Computed values

| Compound | Space group | Case | Method | Remark | Result |
|---|---|---|---|---|---|
| a-InGaZnO₄ | - | Zn atom (bonded to 4 O; 3.89 Å from the defect) at an O vacancy holding one H (charge +1; as H on metal; the missing O was bonded to 1 In, 1 Ga and 1 Zn; nearest metals Ga at 1.7 Å, Zn at 2.1 Å, In at 2.3 Å, Zn at 2.8 Å and Zn at 3.0 Å) | DFT-r2SCAN | not checked against measurements; a learned potential made the glass; without the cell's charged background, about 0.2 eV higher per unit of positive charge; with the core hole its sign may differ | initial-state Zn 1s binding-energy shift (relative to its element's mean in the defect-free film) -0.17 eV; initial-state Zn 1s binding-energy shift (relative to the same atom without the defect) 0.04 eV |
| aqueous [Hf(OH)5(H2O)]⁻ | - | octahedral, singlet | ωB97M-V/SMD//B3LYP-D4 with no outer waters | - | HOMO energy -10.175 eV; LUMO energy (may be a diffuse state) 0.758 eV; continuum solvation energy -356.9 kJ/mol; dipole moment (about the center of mass) 8.12 D |
| thermal ALD of Ru on Ru(0001) from RuCp2, then chd | - | doses: 10 Pa for 2 s then 100 Pa for 10 s, with 5 s purges, chd: 1,3-cyclohexadiene | a mean-field microkinetic model on r²SCAN+rVV10//rev-vdW-DF2 (worse than guessing on published processes) | this model missed its lab check; the model has no sink for the precursor's carbon, so any that stays limits growth; no growth of Ru, with solid C favoured; that may be false, as this functional puts deposition too far uphill | net Ru growth per cycle (100 °C) 0.00 atoms/nm²; net Ru growth per cycle (200 °C) 0.00 atoms/nm²; net Ru growth per cycle (300 °C) 0.00 atoms/nm²; net Ru growth per cycle (400 °C) 0.00 atoms/nm² |
| Si | - | Mnᵢ, charge state +2, total spin 5/2, approximate point group Td (-43m) | PBEsol on HSE06 geometries | - | net spin on all the Mn atoms 3.25 electrons; net spin on all the Si atoms 1.74 electrons |
| bixbyite In₂O₃ | Ia-3 | Ga_In-V_In, charge 0, spin 1/2, on the In site with 6 O at a mean 2.19 Å and the In site with 6 O at a mean 2.19 Å, about C1 symmetry, nucleus: In with 6 O at 2.10 to 2.47 Å, 3.33 Å from the atom with the most spin | r²SCAN on HSE06 geometries | the isotropic part lacks core polarization | isotropic ¹¹⁵In hyperfine coupling a -33.7 MHz; axial ¹¹⁵In hyperfine coupling b (A∥ = a + 2b) 0.51 MHz |
| pristine W(110) | - | reaction Hf(MeCp)2Me(OMe) → Hf(MeCp)2(OMe)* + Me* (Hf(MeCp)2Me(OMe) = methoxo(methyl)bis(methylcyclopentadienyl)hafnium) at a full inhibitor layer of acetic acid (bound by AcOH → C2H3O2* + ½ H2; 7.4 per nm²), less one molecule per cell,, 1.48 nm² supercell | optB88-vdW//r²SCAN+rVV10 | not checked against measurements; from a constrained structure, not a true saddle; the inhibitors move aside, over an unknown barrier | transition-state energy (relative to the separated reactants) 3.51 eV; activation barrier (from the adsorbed state) 4.25 eV; shift of the transition-state energy by the inhibitor (inhibited less uninhibited surface, each at its best site) 5.93 eV |
| amorphous In-Zn oxide (In:Zn = 1:3) | - | O atom (bonded to 4 Zn; 3.91 Å from the defect) at interstitial H (charge +1; as a hydroxyl; nearest metals Zn at 2.4 Å, Zn at 2.4 Å, Zn at 2.5 Å, Zn at 2.9 Å and Zn at 2.9 Å) | DFT-r2SCAN | not checked against measurements; a learned potential made the glass; without the cell's charged background, about 0.2 eV higher per unit of positive charge; with the core hole its sign may differ | initial-state O 1s binding-energy shift (relative to its element's mean in the defect-free film) 0.29 eV; initial-state O 1s binding-energy shift (relative to the same atom without the defect) 0.14 eV |
| an As dangling bond (backed by one As, one Ga and one In) near the interface of Al2O3 on As-terminated In0.5Ga0.5As(001) | - | 1.4 Å into the In0.5Ga0.5As from interface 2, the lower As-terminated (001) face of In0.5Ga0.5As against Al2O3, total charge 0, reaction: As• + NH3 → As-NH2 + H | HISS | one path at one site in one model; the bonds that change differ from those named; the released atom ends up bonded, not free; the products have a lower arrangement; not checked against measurements | reverse barrier 0.49 eV; reaction energy (final less initial state) 0.51 eV |
| Al(CH₃)₂* dissociation into Al(CH₃)* and CH₃* on Ni(111) | - | - | harmonic transition-state theory on rev-vdW-DF2 | this method missed its lab check on barriers | log10 of the forward rate constant in s⁻¹ (200 °C) 12.2; log10 of the forward rate constant in s⁻¹ (300 °C) 12.3; log10 of the forward rate constant in s⁻¹ (400 °C) 12.3; log10 of the backward rate constant in s⁻¹ (300 °C, per site at unit coverages) 8.1 |
| bare Ir(111) surface | - | intact adsorbed OH, coverage 0.98 × 10¹⁴ cm⁻² | r²SCAN on r²SCAN+rVV10 geometries | - | work function with the adsorbate 5.37 eV |
| wurtzite GaN | P63mc | P on N's site, neutral, 1e20 defects/cm³, 300 K, relaxation-time approximation | PBEsol (partly with r²SCAN force constants) + T-matrix and Boltzmann transport | the same calculation in r2SCAN missed its lab check | phonon frequency (below which 50% of the heat is carried) 2.4 THz; phonon mean free path (below which 50% of the heat is carried) 660 nm |
| gas-phase silylation reaction GeH₄ + SiH₄ → GeH₃SiH₃ + H₂ | - | - | CCSD(T)//ωB97X-D3(BJ) | not checked against measurements; its basis overbinds saddles with such heavy atoms, so the barrier is probably too low | activation enthalpy at 298 K (from separated reactants, singlet path) 299.8 kJ/mol |